First-principles data

At the HSEsol level, the point defect Sr_{La} in rhombohedral lanthanum aluminate (in its lowest form at each charge) (remark: rough, as the host's stress is far from linear; the supercell may bias an open shell's anisotropy; not checked against measurements) shows a sensitivity of the defect formation energy to biaxial tensile strain in the (001) plane, charge state +1, electron chemical potential at the VBM of -38 meV/%, a strain derivative of the defect formation energy for uniaxial stress along [100] (tensile strain positive), charge state +1, E_F at the VBM, minimum over defect orientations of -32 meV/% and a formation energy change per unit tensile strain under [100] uniaxial stress, highest value over orientations, q = +1, E_F at the valence band maximum of 23 meV/%.

At the DD-r²SCAN level, the Si_{Hf}-W_{Hf} complex in monoclinic hafnium oxide [P21/c, monoclinic] (in its lowest form at each charge) (remark: the supercell may bias an open shell's anisotropy; not checked against measurements) shows a biaxial strain coefficient of the formation energy, (001) plane, tensile strain positive, charge state q = 0 of 113 meV/% and a slope of defect formation energy vs. axial tensile strain, uniaxial stress in the [100] direction, q = 0 of -19 meV/%.

According to HSEsol, the Al_{Si}-B_{Si} complex in hafnon (hafnium silicate) (in its lowest form at each charge) (remark: the supercell may bias an open shell's anisotropy; not checked against measurements) has a sensitivity of the defect formation energy to biaxial tensile strain in the (001) plane, charge state -1, electron chemical potential at the VBM of 20 meV/%, a strain derivative of the defect formation energy for uniaxial stress along [100] (tensile strain positive), charge state -1, E_F at the VBM, minimum over defect orientations of -19 meV/% and a formation energy change per unit tensile strain under [100] uniaxial stress, highest value over orientations, q = -1, E_F at the valence band maximum of 38 meV/%.

At the r²SCAN level, the Al_{Si}-Al_{Si} complex in beta-silicon nitride (in its lowest form at each charge) (remark: the supercell may bias an open shell's anisotropy; not checked against measurements) shows a sensitivity of the defect formation energy to biaxial tensile strain in the (001) plane, charge state -1, electron chemical potential at the VBM of -254 meV/%, a strain derivative of the defect formation energy for uniaxial stress along [100] (tensile strain positive), charge state -1, E_F at the VBM, minimum over defect orientations of -99 meV/% and a formation energy change per unit tensile strain under [100] uniaxial stress, highest value over orientations, q = -1, E_F at the valence band maximum of -60 meV/%.

At the r²SCAN level, the La_{Ca}-Na_{Ca} complex in CaF2 (calcium fluoride) [Fm-3m, cubic] (in its lowest form at each charge) (remark: the supercell may bias an open shell's anisotropy; not checked against measurements) shows a minimum dE_f/dε over defect orientations for biaxial tensile strain in the (001) plane, q = -1, E_F at the VBM of -146 meV/%, a maximum dE_f/dε over defect orientations for biaxial tensile strain in the (001) plane, q = -1, E_F at the VBM of -116 meV/%, a strain derivative of the defect formation energy for uniaxial stress along [110] (tensile strain positive), charge state -1, E_F at the VBM, minimum over defect orientations of -46 meV/% and a formation energy change per unit tensile strain under [110] uniaxial stress, highest value over orientations, q = -1, E_F at the valence band maximum of -27 meV/%.

At the HSEsol level, the point defect In_{Al} in corundum (alumina) (in its lowest form at each charge) (remark: the supercell may bias an open shell's anisotropy; not checked against measurements) shows a sensitivity of the defect formation energy to biaxial tensile strain in the (001) plane, charge state +1, electron chemical potential at the VBM of -241 meV/%, a strain derivative of the defect formation energy for uniaxial stress along [100] (tensile strain positive), charge state +1, E_F at the VBM, minimum over defect orientations of -98 meV/% and a formation energy change per unit tensile strain under [100] uniaxial stress, highest value over orientations, q = +1, E_F at the valence band maximum of -78 meV/%.

At the HSE level, the point defect Hg_{Sn} in tetragonal rutile tin dioxide (in its lowest form at each charge) (remark: the supercell may bias an open shell's anisotropy; not checked against measurements) shows a sensitivity of the defect formation energy to biaxial tensile strain in the (001) plane, charge state +1, electron chemical potential at the VBM of 45 meV/% and a ∂E_form/∂ε for [100] uniaxial loading with free lateral relaxation, tensile strain positive, charge +1, Fermi energy at the VBM of 9 meV/%.

According to r²SCAN, the Al_{Ge}-N_{O} complex in hexagonal germanium dioxide (in its lowest form at each charge) (remark: the supercell may bias an open shell's anisotropy; not checked against measurements) has a biaxial strain coefficient of the formation energy, (001) plane, tensile strain positive, charge state q = 0 of -36 meV/%, a dE_f/dε for uniaxial stress ∥ [100] (ε > 0 in tension, q = 0, min. over orientations) of -29 meV/% and a maximum ∂E_form/∂ε over orientations, uniaxial tension along [100] with lateral relaxation, charge state 0 of 12 meV/%.

According to DD-r²SCAN, the Ti_{Mg}-V_{O} complex in periclase (magnesium oxide) (in its lowest form at each charge) (remark: the supercell may bias an open shell's anisotropy; not checked against measurements) has a minimum dE_f/dε over defect orientations for biaxial tensile strain in the (001) plane, q = -1, E_F at the VBM of -195 meV/%, a maximum dE_f/dε over defect orientations for biaxial tensile strain in the (001) plane, q = -1, E_F at the VBM of -98 meV/%, a strain derivative of the defect formation energy for uniaxial stress along [110] (tensile strain positive), charge state -1, E_F at the VBM, minimum over defect orientations of -91 meV/% and a formation energy change per unit tensile strain under [110] uniaxial stress, highest value over orientations, q = -1, E_F at the valence band maximum of -46 meV/%.

According to HSE, the B_{Si}-Ga_{Si} complex in α-quartz silica (in its lowest form at each charge) (remark: the supercell may bias an open shell's anisotropy; not checked against measurements) has a sensitivity of the defect formation energy to biaxial tensile strain in the (001) plane, charge state -1, electron chemical potential at the VBM of 11 meV/%, a strain derivative of the defect formation energy for uniaxial stress along [100] (tensile strain positive), charge state -1, E_F at the VBM, minimum over defect orientations of -21 meV/% and a formation energy change per unit tensile strain under [100] uniaxial stress, highest value over orientations, q = -1, E_F at the valence band maximum of 34 meV/%.

According to DD-r²SCAN, N on O's site next to Y on Zr's site in ZrSiO4 [I41/amd] (in its lowest form at each charge) (remark: the supercell may bias an open shell's anisotropy; not checked against measurements) has a biaxial strain coefficient of the formation energy, (001) plane, tensile strain positive, charge state q = 0 of -215 meV/%, a dE_f/dε for uniaxial stress ∥ [100] (ε > 0 in tension, q = 0, min. over orientations) of -143 meV/% and a maximum ∂E_form/∂ε over orientations, uniaxial tension along [100] with lateral relaxation, charge state 0 of -62 meV/%.

According to HSE, the Al_{Y}-V_{Y} complex in cubic yttrium oxide (in its lowest form at each charge) (remark: not checked against measurements) has a minimum dE_f/dε over defect orientations for biaxial tensile strain in the (001) plane, q = -3, E_F at the VBM of -132 meV/%, a maximum dE_f/dε over defect orientations for biaxial tensile strain in the (001) plane, q = -3, E_F at the VBM of 7 meV/%, a strain derivative of the defect formation energy for uniaxial stress along [110] (tensile strain positive), charge state -3, E_F at the VBM, minimum over defect orientations of -134 meV/% and a formation energy change per unit tensile strain under [110] uniaxial stress, highest value over orientations, q = -3, E_F at the valence band maximum of 88 meV/%.

According to HSE, the Ag_{Zn}-V_{Zn} complex in zinc-blende ZnS (in its lowest form at each charge) (remark: the pair may not be bound; not checked against measurements) has a minimum dE_f/dε over defect orientations for biaxial tensile strain in the (001) plane, q = -3, E_F at the VBM of -12 meV/%, a maximum dE_f/dε over defect orientations for biaxial tensile strain in the (001) plane, q = -3, E_F at the VBM of 0 meV/%, a strain derivative of the defect formation energy for uniaxial stress along [110] (tensile strain positive), charge state -3, E_F at the VBM, minimum over defect orientations of -9 meV/% and a formation energy change per unit tensile strain under [110] uniaxial stress, highest value over orientations, q = -3, E_F at the valence band maximum of 1 meV/%.

At the r²SCAN level, the Cl_{O}-Nb_{Zr} complex in monoclinic zirconia [P21/c, monoclinic] (in its lowest form at each charge) (remark: the supercell may bias an open shell's anisotropy; not checked against measurements) shows a sensitivity of the defect formation energy to biaxial tensile strain in the (001) plane, charge state +1, electron chemical potential at the VBM of -175 meV/% and a ∂E_form/∂ε for [100] uniaxial loading with free lateral relaxation, tensile strain positive, charge +1, Fermi energy at the VBM of 36 meV/%.